Computed values

amorphous In-Ga-O with In:Ga = 2:1, O atom (bonded to 1 In and 3 Ga; to 1 In and 2 Ga without the defect; 3.05 Å from the defect) at interstitial H (charge -1; as a hydroxyl; nearest metals In at 2.4 Å, Ga at 2.4 Å, In at 2.6 Å, In at 2.6 Å and In at 3.1 Å)
functional: LAK on r2SCAN geometries
remark: such values missed their lab check; a learned potential made the glass; metals trap two of the electrons, and in HSE06 such forms are almost never as stable as charge +1; includes a lasting rearrangement of the glass
¹⁷O quadrupolar coupling constant C_Q: 3.91 MHz

0°-aligned GaSe bilayer with one layer shifting laterally from AbbA BccB to AbbA CaaC registry, with +2% biaxial strain applied, stacking notation starts at the bottom, capitals mark anions
functional: rev-vdW-DF2
remark: not checked against measurements; sensitive to the choice of valence shells
energy per unit length of a shear soliton (FK model): 0.665 eV/nm
tensile domain wall energy γ_DW from the Frenkel-Kontorova model: 1.042 eV/nm
Frenkel–Kontorova width of a tensile-type domain wall: 6.20 nm

F-modified a-HfO2 (O → 2 F, 0.8 per nm²), initially bare, recoil ejection of Hf from the surface, Hf kicked along the outward surface normal, bonded by 5 Hf-O and 1 Hf-F bonds, 1.08 Å beneath the topmost atom, 1.19 nm² supercell, T = 0 K
functional: r2SCAN molecular dynamics
remark: not checked against measurements; a learned potential made the glass
estimated final outward KE of escaped HfFO2 following a recoil of 19.77 eV: 0.58 eV
estimated final outward KE of escaped HfFO2 following a recoil of 20.86 eV: 1.62 eV
estimated final outward KE of escaped HfFO2 following a recoil of 34.77 eV: 16.24 eV

amorphous In-Ga-Zn oxide (In:Ga:Zn = 3:2:1), O atom (bonded to 3 In and 1 Zn; 3.55 Å from the defect) at an O vacancy holding one H (charge +1; as H on metal; the missing O was bonded to 1 In, 2 Ga and 1 Zn; nearest metals Ga at 1.9 Å, In at 2.4 Å, Zn at 2.5 Å, Ga at 2.6 Å and Ga at 3.5 Å)
functional: DFT (r2SCAN)
remark: not checked against measurements; a learned potential made the glass; without the cell's charged background, about 0.2 eV higher per unit of positive charge; with the core hole its sign may differ
initial-state ΔBE(O 1s) vs. the O mean in the defect-free film: 0.27 eV
O 1s binding energy shift in the initial-state approximation, relative to the same atom without the defect: 0.02 eV